First-principles data

Compound  Space group  Method  Result
AcSCl  F-43m  r2SCAN+D4  V/N 29.0 Å^3/atom
rhombohedral ordered CdSe0.8Te0.2  R-3m, #166  PET-MAD-S 1.6 (machine-learned potential)  Hill shear modulus 28.77 GPa; modulus of elasticity (Hill average) 74.52 GPa; elastic modulus C11 96.52 GPa; elastic modulus C12 40.68 GPa; elastic modulus C13 43.65 GPa; elastic modulus C33 96.73 GPa
trigonal LaCaNaH6  P3, #143  r2SCAN meta-GGA  formation energy from the elements -0.59 eV atom⁻¹
tetragonal cesium lead bromide (CsPbBr3)  I4/mcm, #140  HSE06 hybrid DFT  calculated Eg 2.49 eV